r2SCAN+rVV10//rev-vdW-DF2 predicts that (CH3)3CNH2* dissociation to (CH3)3CNH* + H* on PF3/Mo(110) with 3.6 PF3 species/nm² (simulation cell of 1.12 nm² in the surface plane) (remark: the same calculation in rev-vdW-DF2 missed its lab check on clean surfaces' barriers) has a barrier height from the adsorbed reactant to the transition state of 0.83 eV and a ΔEa,app (covered − clean), with gas-phase reference states of -0.20 eV.
optB88-vdW//rev-vdW-DF2 gives the reaction SiH3CH3* → CH3* + SiH3* on Ni/Si-terminated NiSi(111) precovered with 5.2 CH3 per nm² (simulation cell of 1.16 nm² in the surface plane) (remark: the same calculation in rev-vdW-DF2 missed its lab check on clean surfaces' barriers; the barrier may be too high, as the path starts above the reactants' lowest state; the layer rearranges into a higher form than its reference, and a lower one may exist) a barrier height from the adsorbed reactant to the transition state of 1.91 eV, an Ea,rev (from separately adsorbed products) of 1.37 eV and a transition-state energy relative to the gas-phase reactant of 1.55 eV.